{"formula": "orthorhombic CdO₃V", "sg": "Pnma, #62", "case": "at a temperature of 600 K", "xc": "r²SCAN+U", "median speed (heat carriers along the best direction) [km/s]": 1.9, "median lifetime (heat carriers along the best direction) [ps]": 1.6}
{"formula": "2H-WTe2", "sg": "P63/mmc", "case": "at 300 K", "xc": "r²SCAN+rVV10", "median speed (heat carriers along the worst direction) [km/s]": 0.88, "median lifetime (heat carriers along the worst direction) [ps]": 130}
{"formula": "FeOCl-type titanium nitride bromide", "case": "at a temperature of 300 K", "xc": "r²SCAN+rVV10", "median speed (heat carriers along the worst direction) [km/s]": 1.6, "median lifetime (heat carriers along the worst direction) [ps]": 59}
{"formula": "tetragonal FrLiPo", "sg": "P4/nmm, #129", "case": "at a temperature of 300 K", "xc": "r²SCAN+rVV10", "median speed (heat carriers along the worst direction) [km/s]": 0.67, "median lifetime (heat carriers along the worst direction) [ps]": 14}
{"formula": "monoclinic Co₃H₂K₂O₁₀V₂", "sg": "C2/m, #12", "case": "at a temperature of 300 K", "xc": "r²SCAN+U", "median speed (heat carriers along the best direction) [km/s]": 2.4, "median lifetime (heat carriers along the best direction) [ps]": 7.8}
{"formula": "monoclinic AuCuS₂Se₂", "sg": "P2₁/m, #11", "case": "at a temperature of 600 K", "xc": "DFT (r2SCAN)", "median speed (heat carriers along the worst direction) [km/s]": 1.3, "median lifetime (heat carriers along the worst direction) [ps]": 21}
{"formula": "orthorhombic CoS₃Sb", "sg": "Pnma, #62", "case": "at a temperature of 600 K", "xc": "DFT (r2SCAN)", "median speed (heat carriers along the best direction) [km/s]": 2.3, "median lifetime (heat carriers along the best direction) [ps]": 2.2}
{"formula": "ZnAu2O4", "sg": "I41/amd", "case": "at 600 K", "xc": "DFT (r2SCAN)", "median speed (heat carriers along the best direction) [km/s]": 2.0, "median lifetime (heat carriers along the best direction) [ps]": 5.7}